DFT results

YMoN3 (#15) was studied in r2SCAN, where its density equals 5.06 g/cc, its formation energy with respect to competing phases equals -63 meV/atom and its cohesive energy equals 5.93 eV atom⁻¹. Ca5Bi2O2 (#74) was studied in r2SCAN, where its density equals 4.82 g/cc, its formation energy with respect to competing phases equals 70 meV/atom and its cohesive energy equals 4.29 eV atom⁻¹. Sr2AgO3 (#71) was studied in r2SCAN, where its density equals 5.85 g/cc, its formation energy with respect to competing phases equals -10 meV/atom, its cohesive energy equals 4.61 eV atom⁻¹ and its density of states at the Fermi energy equals 0.10 per eV per atom. PaMnSi (Pnma) was studied in r2SCAN, where its density equals 9.63 g/cc, its cohesive energy equals 5.23 eV atom⁻¹ and its density of states at the Fermi energy equals 0.651 per eV per atom. Within r2SCAN+rVV10, RbLa2O2 (#139) is found to have a density of 3.61 g/cc, a formation energy with respect to competing phases of 119 meV/atom, a cohesive energy of 5.38 eV atom⁻¹ and a density of states at the Fermi energy of 0.30 per eV per atom. Within r2SCAN, Ti4PbC3 (#194) is found to have a density of 7.06 g/cc, a formation energy with respect to competing phases of 9 meV/atom, a cohesive energy of 6.40 eV atom⁻¹ and a density of states at the Fermi energy of 0.32 per eV per atom. Within r2SCAN+rVV10, BaIr2Al2 (#129) is found to have a density of 9.53 g/cc, a formation energy with respect to competing phases of 84 meV/atom, a cohesive energy of 5.71 eV atom⁻¹ and a density of states at the Fermi energy of 0.37 per eV per atom. Within r2SCAN+U, K4BaCu6O12 (#65) is found to have a density of 3.78 g/cc and a formation energy with respect to competing phases of 24 meV/atom. Mg3Ag5 (#65) was studied in r2SCAN, where its density equals 7.16 g/cc, its formation energy with respect to competing phases equals 18 meV/atom, its cohesive energy equals 2.59 eV atom⁻¹ and its density of states at the Fermi energy equals 0.29 per eV per atom. NbO(AsO4) (Cc) was studied in r2SCAN, where its density equals 4.28 g/cc, its formation energy with respect to competing phases equals -45 meV/atom and its cohesive energy equals 5.47 eV atom⁻¹. Within r2SCAN, Ca9Pd6H2 (#148) is found to have a density of 4.32 g/cc, a cohesive energy of 3.44 eV atom⁻¹ and a density of states at the Fermi energy of 0.408 per eV per atom. Ba7CuFe8As16O44 (#6) was studied in r2SCAN+U, where its density equals 4.59 g/cc and its formation energy with respect to competing phases equals 28 meV/atom. Cu9Pb2Sn8 (#164) was studied in r2SCAN, where its density equals 8.57 g/cc, its formation energy with respect to competing phases equals 41 meV/atom, its cohesive energy equals 3.47 eV atom⁻¹ and its density of states at the Fermi energy equals 0.32 per eV per atom. Within r2SCAN, Sc2Zr2Tl4C3 (R-3m) is found to have a density of 8.88 g/cc, a formation energy with respect to competing phases of 5 meV/atom, a cohesive energy of 5.19 eV atom⁻¹ and a density of states at the Fermi energy of 0.20 per eV per atom. Within r2SCAN, Sr2NiNbO6 (#87) is found to have a density of 5.86 g/cc, a formation energy with respect to competing phases of 5 meV/atom, a cohesive energy of 5.86 eV atom⁻¹ and a density of states at the Fermi energy of 0.10 per eV per atom. Na2Si4O9 (#14) was studied in r2SCAN+rVV10, where its density equals 2.66 g/cc, its formation energy with respect to competing phases equals 60 meV/atom and its cohesive energy equals 5.96 eV atom⁻¹. Experimentally, Na2Si4O9 (ertixiite, Pa-3) has a density of 2.35 g/cm³.